{"compound": "Cd2PCl", "space_group": "R3m", "system": "(11-20) facet, 8.6 Å film", "method": "revPBE+D3", "EA [eV]": 3.55}